First-principles data

monoclinic alumina (100)/tetragonal zirconia (001)
functional: r2SCAN+rVV10
work of separation: 0.446 J/m²
shortest distance across: 2.03 Å
interface dipole: 0.597 eV

P4/mmm MnPt(101) on I4/mcm Ir3Si(101)
functional: r2SCAN+rVV10
work of separation: 4.33 J/m²
shortest distance across: 2.53 Å
contact potential: -0.0690 eV

cubic copper(I) bromide (110)/α-CdP₂ (100)
functional: r2SCAN+rVV10
work of separation: 0.723 J/m²
shortest distance across: 2.17 Å
interface dipole: 0.518 eV

cubic hafnium oxide (111)/rhombohedral boron subarsenide (0001)
functional: r2SCAN+rVV10
work of separation: 2.11 J/m²
shortest distance across: 1.39 Å
interface dipole: -1.20 eV

Imma Zn2SnO4(101) [spinel (111)] on Pmc21 InGaN2(100) [wurtzite (11-20)]
functional: r2SCAN+rVV10
work of separation: 1.81 J/m²
shortest distance across: 1.89 Å
interface dipole: -0.955 eV

hexagonal gallium nitride (112̄0)/cubic gallium phosphide (110), lattice match 2
functional: r2SCAN+rVV10
work of separation: 1.03 J/m²
shortest distance across: 1.82 Å
interface dipole: -0.214 eV

rhombohedral KYS₂ (0001)/rhombohedral TlErS₂ (0001)
functional: r2SCAN+rVV10
work of separation: 1.06 J/m²
shortest distance across: 3.17 Å
interface dipole: -3.10 eV

Pm-3m SrTiO3(100) on R-3m CdCN2(01-12)
functional: r2SCAN+rVV10
work of separation: 0.947 J/m²
shortest distance across: 2.22 Å
interface dipole: 0.766 eV

interface between ruthenium (0001) and Zr-ended zirconium tin carbide (0001) (211 MAX structure)
functional: r2SCAN+rVV10
work of separation: 5.01 J/m²
work of adhesion (at most twice the metal's surface energy): 5.01 J/m²
contact angle: 57.0 degrees
spacing: 2.41 Å

Pnma SrSnO3(010) on Pm-3m SrZrO3(100)
functional: r2SCAN+rVV10
work of separation: 3.20 J/m²
shortest distance across: 2.02 Å
interface dipole: 1.65 eV

hexagonal ruthenium (101̄1)/cubic boron arsenide (110)
functional: r2SCAN+rVV10
remark: this method failed a lab check: work of separation
work of separation: 3.71 J/m²

Pnma CaSnO3(010) on Pm-3m SrTiO3(100)
functional: r2SCAN+rVV10
work of separation: 2.99 J/m²
shortest distance across: 1.93 Å
interface dipole: -1.87 eV

Fm-3m LuS(100) on Pmc21 AlGaN2(100) [wurtzite (11-20)]
functional: r2SCAN+rVV10
remark: this method failed a lab check: work of separation
work of separation: 2.33 J/m²

fcc platinum (100)/orthorhombic barium cerate (010)
functional: r2SCAN+rVV10
remark: this method failed a lab check: work of separation
work of separation: 1.65 J/m²

interface between tungsten (110) and N-ended ditantalum nitride (0001) (ε-Fe2N structure)
functional: r2SCAN+rVV10
work of separation: 4.11 J/m²
work of adhesion (at most twice the metal's surface energy): 4.11 J/m²
contact angle: 87.1 degrees
spacing: 1.36 Å

Fm-3m NaBr(100) on Pm-3m CsPbF3(100)
functional: r2SCAN+rVV10
work of separation: 0.366 J/m²
shortest distance across: 2.24 Å
interface dipole: 1.79 eV

rhombohedral cadmium chloride (0001)/rhombohedral RbPrSe₂ (101̄1), lattice match 2
functional: r2SCAN+rVV10
work of separation: 0.164 J/m²
shortest distance across: 3.25 Å
interface dipole: 0.320 eV

I4/mmm TiAl3(101) on P63mc InN(0001)A
functional: r2SCAN+rVV10
remark: this method failed a lab check: work of separation
work of separation: 3.15 J/m²

cubic zirconium nitride (100)/orthorhombic AlGaN₂ (010) [wurtzite (10-10)]
functional: r2SCAN+rVV10
remark: this method failed a lab check: work of separation
work of separation: 1.85 J/m²

tetragonal tungsten disilicide (110)/cubic SiGe (110)
functional: r2SCAN+rVV10
remark: this method failed a lab check: work of separation
work of separation: 2.47 J/m²

trigonal MgO₂H₂ (0001)/silicon carbide (111)B [F4̄3m]
functional: r2SCAN+rVV10
work of separation: 1.17 J/m²
shortest distance across: 1.77 Å
interface dipole: -4.50 eV

rock-salt lithium fluoride (100)/tetragonal strontium molybdate (001)
functional: r2SCAN+rVV10
work of separation: 0.536 J/m²
shortest distance across: 2.07 Å
interface dipole: -0.197 eV

rhombohedral barium hexafluorosilicate (101̄0)/monoclinic niobium pentoxide (111)
functional: r2SCAN+rVV10
work of separation: 0.642 J/m²
shortest distance across: 2.29 Å
interface dipole: -0.558 eV

interface between iridium (001) and lanthanum aluminate (112̄0) (rhombohedral perovskite structure)
functional: r2SCAN+rVV10
remark: this method failed a lab check: a work of adhesion's change between two substrates
work of separation: 1.77 J/m²
work of adhesion (at most twice the metal's surface energy): 1.77 J/m²
contact angle: 120 degrees